Calculated properties

formula	space group	case	theory	energy of formation [eV]
intermetallic Ti4VPd	No. 12	neutral vacancy on the Pd sublattice (v_Pd), Pd-rich chemical potentials	r²SCAN	2.9
inverse spinel dizinc stannate	No. 74	neutral vacancy on the O sublattice (V_O), 8h site at (0, 0.02, 0.23), O-rich conditions	r²SCAN	4.2
L12 trinickel aluminide	-	neutral vacancy on the Ni sublattice (V_Ni), Ni-rich chemical potentials	r²SCAN	1.9
Mg2C3	C2/m	neutral C vacancy, site 4i at 0.2 0 0.24, C-rich	r²SCAN	2.4
calcium palladium arsenide (Ca3Pd4As4)	No. 71	neutral vacancy on the As sublattice (V_As), Wyckoff position 4i (0, 0, 0.45), As-rich limit	r²SCAN	2.0
V4CP2	No. 189	neutral vacancy on the vanadium sublattice (v_V), Wyckoff site 6k, x = 0.21, y = 0.76, z = 0.5, vanadium-rich growth	r²SCAN	2.4
Mg3NF3	No. 221	neutral vacancy on the N sublattice (V_N), N-rich chemical potentials	r²SCAN	6.4
Nd4PmTm3Se8	R-3m	neutral Pm vacancy, Pm-rich	r2SCAN+rVV10	1.2
calcium tantalum oxide (Ca4Ta2O9)	No. 165	neutral vacancy on the O sublattice (V_O), 6f position, fractional coordinates 0.26, 0, 0.25, O-rich chemical potential	r²SCAN	6.3
vanadium tungsten oxide (VWO4)	No. 65	neutral vacancy on the W sublattice (v_W), W-rich chemical potentials	r2SCAN+U	3.3
Sr2BN2Cl	No. 62	neutral vacancy on the N sublattice (V_N), Wyckoff 4c, x = 0.29, y = 0.25, z = 0.2, nitrogen-rich	r²SCAN	4.1
trilead tetraoxide	No. 135	neutral vacancy on the O sublattice (V_O), 8h site at (0.09, 0.63, 0), O-rich conditions	r²SCAN	2.4